formula, theory, remark, thermodynamic threshold energy at 0 K [eV]
gas-phase ion-pair formation e⁻ + W(SiMe3)F5 → W(SiMe3)F4⁺ + F⁻ + e⁻, B2GP-PLYP-D3(BJ)//ωB97X-D3(BJ), not checked against measurements; a ground state's spin is unsure, 8.58
gas-phase ion-pair formation e⁻ + TiCpCl3 → TiCpCl2⁺ + Cl⁻ + e⁻, r²SCAN-D4//ωB97X-D3(BJ), not checked against measurements, 7.83
the gas-phase dissociative electron attachment e⁻ + SnF4(AsH3) → SnF4⁻ + AsH3, B2GP-PLYP-D3(BJ)//ωB97X-D3(BJ), not checked against measurements, -1.95
"dissociative electron ionisation of an isolated Ta(GeH3)Cl4 molecule into Ta(GeH3)Cl3⁺, atomic chlorine and 2 outgoing electrons", ωB97M-V//ωB97X-D3(BJ), not checked against measurements, 10.96
gas-phase dissociative electron attachment e⁻ + FeCpH → FeCp⁻ + H, PBE0-D3(BJ)//ωB97X-D3(BJ), not checked against measurements, 2.37
gas-phase dissociative ionization e⁻ + Mg(tBu)Cl → Mg(tBu) + Cl⁺ + 2 e⁻, CCSD(T)//ωB97X-D3(BJ), not checked against measurements, 17.72
SiH3⁻ formation from Al(SiH3)Cl2 by gas-phase DEA with loss of neutral AlCl2, B2GP-PLYP-D3(BJ)//ωB97X-D3(BJ), not checked against measurements, 1.73
gas-phase dissociative ionization e⁻ + TeCl(SMe) → TeCl + SMe⁺ + 2 e⁻, B2GP-PLYP-D3(BJ)//ωB97X-D3(BJ), not checked against measurements, 11.33